According to SevenNet-l3i5 (machine-learned potential), a (110)-oriented surface of Hf$_2$CN (space group P4/mmm) (6.8 Å film) has an E$_{surf}$ of 1.65 J/m2.
According to GGA-PBE, a neutral B vacancy (site 1 of 2) in Mg2AlB6 (space group P6/mmm) (36-atom cell) has a DOS within ~0.4 eV of E$_F$ of 0.175 states/eV per atom.